v2-sregTM run on In₂S₂Te [Immm] finished: electronic density of states near the Fermi level (within about 0.2 eV) = 0.213 states/eV per atom